Calculated properties

At the transition-state theory on HSE06-D3(BJ)//r²SCAN+rVV10 level, the etch step (*Ge)2(*GeCl)SiCl + HCl(g) → (*Ge)2SiCl2 + *GeHCl (HCl breaking the Si-Ge dimer bond; Ge in place of three of the site's Si neighbours) on mono-Cl-terminated Si(100)-(2×1) (one Cl bonded to each dimer atom) (1.18 nm² slab cell) (remark: r2SCAN+rVV10 missed its lab check on barriers) shows a log10 of the gas-surface reaction rate per open site in s⁻¹ at 1 Torr and 25 °C, gas phase as the initial state of -25.4, a log10 of the gas-surface reaction rate per open site in s⁻¹ at 1 Torr and 250 °C, gas phase as the initial state of -13.4, a log10 of the gas-surface reaction rate per open site in s⁻¹ at 1 Torr and 600 °C, gas phase as the initial state of -6.9, a lg(k/s⁻¹) at 25 °C, reactant already adsorbed of -19.2 and a lg(k/s⁻¹) at 250 °C, reactant already adsorbed of -6.2.
According to r²SCAN+rVV10, one H2 molecule in hydrogenated amorphous silicon carbonitride (SiCN:H) with 21% H (modelled as Si46N32C26H28) (at one cell's bottleneck, in a ring of 9 Si, 4 C and 5 N atoms, centred 1.55 Å from the nearest atom of the undisturbed glass, closest contact H to H 1.71 Å, at the transition state) (remark: the glass is a bond-switching model; for the intact gas, which may also react with the glass) has a highest harmonic frequency of the guest (host atoms fixed) of 4450 cm-1, a guest harm. vib. freq. (2nd highest, glass fixed) of 790 cm-1, a 3rd highest harmonic normal-mode frequency of the gas species with the glass network fixed of 660 cm-1, a 4th highest harmonic frequency from the guest-only partial Hessian of 460 cm-1 and a 5th highest harmonic frequency from the guest-only partial Hessian of 380 cm-1.